| compound | case | functional | remark | pair potential V(r) at r = 0.8 Å [eV] | pair potential V(r) at r = 0.9 Å [eV] | pair potential V(r) at r = 1 Å [eV] | pair potential V(r) at r = 1.1 Å [eV] | pair potential V(r) at r = 1.2 Å [eV] | pair potential V(r) at r = 1.3 Å [eV] |
|---|---|---|---|---|---|---|---|---|---|
| two-atom system of uncharged Ne and P in free space | lowest electronic state found, relative to the separate atoms | scalar-relativistic PBE0 | not checked against measurements | 86.79 | 51.80 | 31.94 | 20.41 | 13.55 | 9.362 |